Calculated properties

When an O vacancy with added S near the interface of amorphous SiO2 on amorphous InGaZnO4 (0.3 Å into the amorphous SiO2 from interface 1) is calculated with HSE06 hybrid DFT (remark: one site in one model; not checked against measurements), the dissociation energy for release of a free S atom, defect charge q = +1 in both initial and final states is 2.70 eV and the dissociation energy for release of a free S atom, defect charge q = 0 in both initial and final states is 4.15 eV.
We ran HISS on a near-interface Ga dangling bond (three N neighbours) with an extra S, Si3N4 on polar-face GaN (in the GaN, 0.6 Å away from interface 1 with Si3N4, gallium face (0001)) (remark: one site in one model; the site was built around H, so may be tight; a lower structure may be missing; the passivant also bonds to other atoms; not checked against measurements) and found that its dissociation energy for release of a free S atom, defect charge q = 0 in both initial and final states is 2.72 eV and its binding energy with respect to free atomic sulfur (positive if favorable) for a Fermi level at the GaN valence band edge is 3.60 eV.
We ran HISS on a silicon dangling bond (three carbon neighbors) with added sulfur near the interface between SiO2 and the polar faces of 4H-SiC (0.8 Å inside 4H-SiC from interface 1, SiO2/4H-SiC on the (0001) Si face) (remark: one site in one model; the site was built around H, so may be tight; a lower structure may be missing; the passivant also bonds to other atoms; its rebonding leaves an atom further out short of a bond; not checked against measurements) and found that its dissociation energy for release of a free S atom, defect charge q = 0 in both initial and final states is 2.49 eV.